Simulation summary

hydroxylated monoclinic HfO2 (001) facet with 7.6 μ-OH groups per nm², surface Hf atom (bonded to 6 O; 1.6 Å below the adsorbate-free surface's top heavy atom) beside the adsorbed product of the step O-H* + (O)2Hf(NMe2)2* → (O)3Hf(NMe2)* + HNMe2 (earlier: Hf(NMe2)4 binds at O-H and loses NMe2 as HNMe2, then the grafted group loses NMe2 as HNMe2 to another O-H), θ = 0.95 nm⁻² by PBEsol ΔSCF on r2SCAN+rVV10 geometries (remark: its lab check passed, but had no case like this; the product may have lower forms; less sure for a transition metal in a compound) -> Hf 4f7/2 CLS relative to the substrate component 0.01 eV